{"formula": "an extra Cs atom in amorphous Si2N2O", "case": "charge +1, mean over cells", "xc": "DFT (r2SCAN)", "remark": "a learned potential made the glass; the guest binds to a flaw of the glass in some cells", "Bader charge of Cs in the initial state of the migration [e]": 0.86, "M_tot at the migration IS [μ_B]": 0.0, "nearest-neighbour distance of Cs in the initial state of migration [angstrom]": 2.74, "strain energy of the amorphous host at the initial state of the hop [eV]": 0.28}
{"formula": "one cesium atom on an unsupported 1T-HfSe2 monolayer with two selenium vacancies, one on each side, at the closest possible distance", "case": "where the atom settles on the sheet", "xc": "r2SCAN+rVV10", "atoms-in-molecules (AIM) charge on Cs [e]": 0.86, "nearest-neighbor Cs–Se distance [angstrom]": 3.86, "nearest-neighbor Cs–Hf distance [angstrom]": 4.26}